Calculated properties

compound  symmetry  method  result
CaInGaF6  P312  r2SCAN + spin-orbit coupling  spin-orbit-induced spin splitting in the valence band 1 meV; conduction-band spin splitting Δc 0.00 meV
LiBaNpO5  No. 15  r2SCAN + spin-orbit coupling  spin-orbit-induced spin splitting in the valence band 0.00 meV; valence-band spin-splitting coefficient α 0.00 eV Å; conduction-band spin splitting Δc 0.00 meV; conduction band spin splitting parameter αc 0.00 eV Å
MgZn2O3  No. 164  r2SCAN + spin-orbit coupling  spin-orbit-induced spin splitting in the valence band 0.00 meV; valence-band spin-splitting coefficient α 0.00 eV Å; conduction-band spin splitting Δc 0.00 meV; conduction band spin splitting parameter αc 0.00 eV Å
CaAl2Si2O8  No. 165  r2SCAN + spin-orbit coupling  spin-orbit-induced spin splitting in the valence band 0.00 meV; valence-band spin-splitting coefficient α 0.00 eV Å; conduction-band spin splitting Δc 0.00 meV; conduction band spin splitting parameter αc 0.00 eV Å
CoGa(BO3)2  No. 148  r2SCAN + spin-orbit coupling  spin-orbit-induced spin splitting in the valence band 0.00 meV; valence-band spin-splitting coefficient α 0.00 eV Å; conduction-band spin splitting Δc 0.00 meV; conduction band spin splitting parameter αc 0.00 eV Å
Fr2CaBr2Cl2  I4/mmm  r2SCAN + spin-orbit coupling  spin-orbit-induced spin splitting in the valence band 0.00 meV; valence-band spin-splitting coefficient α 0.00 eV Å; conduction-band spin splitting Δc 0.00 meV; conduction band spin splitting parameter αc 0.00 eV Å
KLiTiF6  No. 149  r2SCAN + spin-orbit coupling  spin-orbit-induced spin splitting in the valence band 16 meV; conduction-band spin splitting Δc 0.00 meV
CsMgAsCl6  P312  r2SCAN + spin-orbit coupling  spin-orbit-induced spin splitting in the valence band 10 meV; conduction-band spin splitting Δc 170 meV